First-principles data

According to HSE06 on r²SCAN geometries (VASP), Si_C at the (4,1) SF on (0001) in carborundum (space group P63mc) (4H stacking, Zhdanov indices ordered towards the Si face, total charge 0 e) (remark: not checked against measurements) has a segregation energy at the site closest to the fault plane (relative to the bulk cubic site, negative if bound) of 0.018 eV and a segregation energy at the most favorable site near the fault (relative to the bulk cubic site, negative if bound) of -0.004 eV.